Calculated properties

Task: estimate the PET-MAD-S 1.6 (machine-learned potential) result for WRh2 (space group I41/amd, No. 141).
Answer: bulk modulus B 261 GPa